compound	symmetry	method	result
TiTa3	Fm-3m	r2SCAN	mass per unit volume 13.73 g/cm3; ΔE vs. competing phases 62 meV per atom; cohesion energy 7.08 eV/atom; D(EF) 1.37 per eV per atom
monoclinic LiBaV2Si4O12	P2_1/m	r²SCAN+U	mass per unit volume 4.05 g/cm3
rhombohedral Li3MgBiSe	R3m	r²SCAN+rVV10	mass per unit volume 4.16 g/cm3; ΔE vs. competing phases 52 meV per atom; cohesion energy 2.91 eV/atom
tetragonal K8Ag4InAl3As8	P-42m	r²SCAN+rVV10	mass per unit volume 4.28 g/cm3; ΔE vs. competing phases 83 meV per atom; cohesion energy 2.92 eV/atom; D(EF) 0.02 per eV per atom
rhombohedral MgHfN2	R-3m	r2SCAN	mass per unit volume 8.55 g/cm3; ΔE vs. competing phases 13 meV per atom; cohesion energy 6.08 eV/atom
Ag3TaS4	Pnma	r²SCAN+rVV10	mass per unit volume 5.90 g/cm3; ΔE vs. competing phases 18 meV per atom; cohesion energy 4.28 eV/atom
TaW2GeSi5	C2	r2SCAN	mass per unit volume 10.08 g/cm3; cohesion energy 5.91 eV/atom; D(EF) 0.24 per eV per atom
Li2Sc2CO2	R-3m	PBEsol	mass per unit volume 3.45 g/cm3; ΔE vs. competing phases 23 meV per atom